Relaxed structures from a DFT study of the aqueous cleavage of the Zr-N bond of ZrF3-NHZr(OH)3 (a cluster model of the oxidised surface of a nitride of Zr) by water; 3 further explicit waters, hydrolysis

They can include metastable forms and fragments. Learned potentials proposed many of the starting structures.

The products' complex (3 F, 12 H, 1 N, 7 O and 2 Zr atoms, singlet), relaxed in B3LYP-D4 in a continuum of water:
25
pbc="F F F"
O 0.737 1.464 1.674
Zr -1.172 0.697 1.385
O -2.016 1.469 3.019
O 1.672 -1.158 -3.63
N -3.319 -0.322 1.017
Zr 2.22 -0.204 -1.986
F 3.436 1.115 -2.844
F 0.747 1.19 -1.903
F 3.762 -1.368 -1.445
O 0.819 -1.655 -0.96
O -1.485 1.563 -0.372
O -0.432 -1.182 1.267
O 2.504 0.475 0.13
H 1.799 0.897 0.752
H -2.783 2.06 3.049
H 1.122 -1.904 -3.902
H -3.597 -0.942 1.783
H 3.122 -0.02 0.689
H -3.338 -0.887 0.164
H -4.067 0.371 0.922
H -0.747 1.505 -1.017
H 0.225 -2.189 -1.509
H -0.447 -1.879 1.938
H 0.353 -1.5 -0.075
H 0.886 2.404 1.853
